At the r2SCAN meta-GGA level, interstitial H near the Si2N2O/Si(001) interface (d = 1.0 Å into Si from interface 1, 1-fold Si coordination for q = +1, 1-fold for q = -1) (remark: one site in one model; a metastable level in HSE06; its depth differs with its charge; the same calculation in HSE06 missed its lab check) shows a transition level above valence band of Si (0/-1) of 0.61 eV.

According to HSE06 hybrid DFT, interstitial Cl near the interface of HfO2/SiO2 on Si(001) (model 2) (1.7 Å into the amorphous SiO2 from interface 4, the lower (001) face of Si against SiO2, bonded to 1 Si at charge +1, bonded to 1 Hf + 1 Si at charge -1) (remark: one site in one model; its rebonding leaves an atom further out short of a bond; its depth differs with its charge; this method missed its lab check) has a transition level above valence band of Si (0/-1) of 0.80 eV, a transition level below conduction band of Si (0/-1) of 0.32 eV, a transition level above valence band of amorphous HfO2 (0/-1) of 3.55 eV, a transition level below conduction band of amorphous HfO2 (0/-1) of 2.00 eV, a transition level above valence band of amorphous SiO2 (0/-1) of 4.49 eV and a transition level below conduction band of amorphous SiO2 (0/-1) of 2.98 eV.

According to HSE06 hybrid DFT, interstitially incorporated Fe close to where the SiO2 film meets the Si(001) substrate in model 2 (1.5 Å from interface 1 into the Si, q = +2: bonded to 4 O, q = -2: bonded to 6 Si) (remark: one site in one model; one charge is only metastable; includes a wider rearrangement of the stack; its rebonding leaves an atom further out short of a bond; the defect moves or rebonds away from this site) has a transition level above valence band of Si (-1/-2) of 2.00 eV, a transition level below conduction band of Si (-1/-2) of -0.87 eV, a transition level above valence band of amorphous SiO2 (-1/-2) of 5.76 eV and a transition level below conduction band of amorphous SiO2 (-1/-2) of 1.72 eV.

At the HISS level, O interstitial near the interfaces of ZrO2 on SiO2 on Si(001) (2.4 Å into the amorphous SiO2 from interface 3, the second interface of SiO2 with ZrO2, bonded to 2 Si at charge 0, bonded to 2 Si at charge -2) (remark: one site in one model; a metastable level in HSE06; the defect moves or rebonds away from this site; not converged with the cell's size; the same calculation in HSE06 missed its lab check) shows a transition level above valence band of Si (0/-1) of 0.03 eV.

According to HSE06 hybrid DFT, H-decorated N_Si near the (001) Si–Si4O5N2 interface (located in Si, interface 1 at a distance of 2.1 Å) (remark: one site in one model; one charge is only metastable; the passivant doesn't stay bonded at the defect; includes a wider rearrangement of the stack; this method missed its lab check) has a transition level above valence band of Si (+1/0) of -0.83 eV.

According to HSE06 hybrid DFT, interstitial O near the interface of HfO2 on Si(001) (0.7 Å into the Si from interface 1, the upper (001) face of Si against HfO2, bonded to 2 Si at charge 0, bonded to 1 Hf + 2 Si at charge -2) (remark: one site in one model; one charge is only metastable; not converged with the cell's size; this method missed its lab check) has a transition level above valence band of Si (0/-1) of 2.52 eV, a transition level below conduction band of Si (0/-1) of -1.40 eV, a transition level above valence band of amorphous HfO2 (0/-1) of 4.70 eV and a transition level below conduction band of amorphous HfO2 (0/-1) of 0.85 eV.

At the HSE06 hybrid DFT level, the chlorine–oxygen-vacancy complex in the vicinity of the Si(001)–Al2O3 interface (0.2 Å deep in a-Al2O3 from interface 1 (top (001) surface of Si)) (remark: one site in one model; a metastable level; this method missed its lab check) shows a transition level above valence band of Si (0/-1) of 0.77 eV.

According to HISS, O interstitial near the interfaces of Hf0.5Zr0.5O2 on SiO2 on Si(001) (1.5 Å into the amorphous SiO2 from interface 2, the first interface of SiO2 with Hf0.5Zr0.5O2, bonded to 1 O + 1 Si at charge 0, bonded to 2 Si at charge -2) (remark: one site in one model; one charge is only metastable; the defect moves or rebonds away from this site; not converged with the cell's size; its depth differs with its charge; the same calculation in HSE06 missed its lab check) has a transition level above valence band of Si (-1/-2) of -1.00 eV.

According to TASK, the fluorine–nitrogen-vacancy complex in the vicinity of the Si(001)–Si3N4 interface (depth in a-Si3N4 = 0.3 Å, relative to interface 1) (remark: one site in one model; the defect moves or rebonds away from this site; includes a wider rearrangement of the stack; its depth differs with its charge; the same calculation in HSE06 missed its lab check) has a transition level above valence band of Si (+1/0) of 0.31 eV.